Simulation summary

SnSe (010) (Cmcm) on a hexagonal WSe₂ (0001) substrate was studied in r2SCAN+rVV10, where its ideal work of separation (W_sep) equals 0.429 J/m^2, its minimum atom–atom distance between film and substrate equals 3.49 Å and its interfacial dipole energy equals -0.0843 eV. Within r2SCAN+rVV10 with HSE06 band edges, rock-salt MgO (100) with a tetragonal SrNb₄O₆ (001) overlayer (remark: this method failed a lab check: a barrier's change between two metals on one substrate) is found to have a Schottky barrier Φ_n of 3.25 eV and a Schottky barrier Φ_p of 3.44 eV.